We ran r²SCAN+rVV10 on Y4As3Te [P63/mmc] and found that its DOS(E_F) is 0.22 per eV per atom.
When triclinic C₇H₉Cl₄Hg₂NO [P1̄] is calculated with r2SCAN, the E_g (r2SCAN, no SOC) is 3.31 eV.
When C26H30N4O9 [C2] is calculated with r²SCAN+rVV10, the average Bader charge of C is 0.25 e, the average Bader charge of H is 0.10 e, the average Bader charge of O is -0.85 e and the average Bader charge of N is -0.45 e.
When Pd8CuGe2 [Immm] is calculated with r2SCAN, the orbital-resolved DOS at E_F for Pd 4d (eV⁻¹ per Pd atom) is 0.30, the orbital-resolved DOS at E_F for Cu 3d (eV⁻¹ per Cu atom) is 0.29, the orbital-resolved DOS at E_F for Ge 4s (eV⁻¹ per Ge atom) is 0.091 and the orbital-resolved DOS at E_F for Ge 4p (eV⁻¹ per Ge atom) is 0.37.
When triclinic C₇H₈Br₂ [P1̄] is calculated with r²SCAN+rVV10, the C44 is 6.1 GPa, the C55 is 5.0 GPa, the C66 is 5.3 GPa, the C14 is 2.8 GPa, the C15 is 0.0 GPa and the C16 is 0.2 GPa.
We ran r2SCAN on orthorhombic Sc₃CoPd [Fmmm] and found that its DOS(E_F) is 0.45 per eV per atom.
We ran r²SCAN+rVV10 on C6H10N8O5 [P-1] and found that its conduction-band effective mass is 8.90 m_e.
We ran r²SCAN+rVV10 on orthorhombic CH₃I [Pnma] and found that its heat of formation is -0.11 eV atom⁻¹.
We ran r2SCAN on Rb2GeSi3O9 [P63/m] and found that its number of 4p electrons per rubidium atom in filled states is 6.0, its band center ε_4p − E_VBM of occupied Rb states is -8.70 eV, its number of 4s electrons per germanium atom in filled states is 0.6, its band center ε_4s − E_VBM of occupied Ge states is -8.49 eV, its number of 4p electrons per germanium atom in filled states is 1.0 and its band center ε_4p − E_VBM of occupied Ge states is -5.30 eV.
We ran r²SCAN+rVV10 on rhombohedral NaTlCl₂ [R3̄m] and found that its VB1–VB2 splitting is 1.12 eV.
We ran r²SCAN+rVV10 shifted to the HSE06 gap on orthorhombic C₈H₈Cl₄N₄Zn [Cmcm] and found that its photon energy at which the direct absorption coefficient reaches 1 μm⁻¹ is 4.08 eV, its calculated excess of the optical onset over the energy gap is 0.08 eV, its photon energy at which the direct absorption coefficient reaches 10 μm⁻¹ is 4.17 eV, its α_dir(589 nm) is 0.00 per μm and its photovoltaic efficiency limit of a 0.5 μm film from direct optical transitions is 0.0 %.
We ran r2SCAN on tetragonal Pt₆AuGa [P4/mmm] and found that its average volume per atom is 15.4 Å3/atom.
When trigonal K₂NaRhCl₆ [P3̄m1] is calculated with r²SCAN+rVV10, the average Bader charge of K is 0.89 e, the average Bader charge of Na is 0.87 e, the average Bader charge of Rh is 0.99 e and the average Bader charge of Cl is -0.61 e.
We ran r2SCAN on Ba2Rh4Si5 [Cmcm] and found that its bare plasma frequency ω_pl is 0.89 eV, its √⟨v_F²⟩ is 1.90 ×10⁵ m/s, its ρλ is 137 ×10⁻¹⁶ Ω m², its lowest Drude plasma frequency is 0.85 eV, its maximum Drude plasma frequency is 0.93 eV and its ρ_0λ along the best axis is 128 ×10⁻¹⁶ Ω m².
When triclinic C₁₆H₁₈Br₂N₂NiO₂S₄ [P1̄] is calculated with r²SCAN+rVV10, the effective density of states in the valence band at 300 K is 2.9e+20 cm⁻³, the splitting between the top valence band and the next same-spin band is 0.58 eV and the energy separation between the spin-up and spin-down valence-band maxima is 0.90 eV.
When tetragonal Ta₄RhSi [P4/mcc] is calculated with r2SCAN, the worst-axis resistivity scaling figure of merit ρ_0 × λ is 19.1 ×10⁻¹⁶ Ω m².